Calculated properties

Within r2SCAN meta-GGA, FeW$_3$ (Fm-3m, No. 225) is found to have a density of states within about 0.4 eV of the Fermi level of 0.609 states/eV per atom, a spin polarisation near the Fermi level of 27.45 % and a largest spin moment on one atom of 2.520 μB.
Within GGA-PBEsol, neutral N$_\text{i}$ in Nb$_7$Mo$_5$ (Cmmm, No. 65) (Mo-rich case, periodic cell with 24 atoms) is found to have a formation energy of -1.76 eV.
Neutral Va$_\text{Y}$ in Y$_2$IrRh$_3$Ge$_4$ (P-4m2, No. 115) (supercell of 30 atoms) was studied in r2SCAN meta-GGA, where its mean outward shift of the defect site's first shell of neighbours equals 0.004 Å and its largest shift of a host atom equals 0.068 Å.
InGa3AlP5 (P1) was studied in GGA-PBEsol, where its calculated widest gap near the Fermi level equals 1.350 eV and its calculated gap between filled and empty levels equals 1.350 eV.